Computed values

## Mg2C3 (space group C2/m)
PBEsol results
theoretical E<sub>g</sub> (direct): 2.389 eV

## Sn<sub>5</sub>Ge<sub>3</sub>Si<sub>4</sub> (space group Pm)
LDA results
DOS within ~0.4 eV of E<sub>F</sub>: 0.104 states/eV per atom